bismuth niobate [C2/c] by r2SCAN meta-GGA => low-frequency dielectric constant 60 [observed: BiNbO4 (phase not stated): static permittivity = 43 (ceramic, at microwave frequency)]
Pb3GeO [Imma] by HSE06 hybrid DFT (remark: without LO-TO splitting) => highest Γ-point phonon frequency 293 cm^-1
ZrSnO4 [C2/m] by r2SCAN meta-GGA => highest zone-center phonon frequency of the computed cell 852.5 cm^-1, E_mix (ref. SnO2 and ZrO2, both C2/m) -16.32 meV per atom
ZrMn2O6 [P-31m] by DFT (PBEsol) (remark: not the ground state) => ΔH_f -2.3 eV/atom
PtIrNi2Al4 [Pmm2] by DFT (PBEsol) => average volume per atom 13 Å^3/atom
TiSnO4 [I41/amd], on the lattice of HfSnO4 by r2SCAN meta-GGA (remark: doubtful: two programs disagree under PBEsol; without LO-TO splitting) => highest Γ-point phonon frequency 826 cm^-1
HfVC [Pmn21] by r2SCAN meta-GGA => density of electronic states g(E) within roughly 0.2 eV on either side of the Fermi level 0.644 states/eV per atom, unscreened plasma energy averaged over polarisation directions 3.719 eV, ⟨ρλ⟩ (orientational average) 11.96 10⁻¹⁶ Ω m²
As2SnSe5 [P1] by PET-OMAD-S+D3(BJ) (machine-learned potential) => bulk modulus B_0 20 GPa